Crystal  Space group  System  Method  ΔE vs. the undeformed cell [meV atom⁻¹]  Uniaxial tensile stress (negative in compression) [GPa]
Ti4PtSi3  Pm  +3% uniaxial strain along [001]  SevenNet-l3i5 (machine-learned potential)  3.405  2.351
MnFeCo6  P4/mmm  -1.6% [110] uniaxial strain  MACE-MPA-0 (machine-learned potential)  1.481  -2.821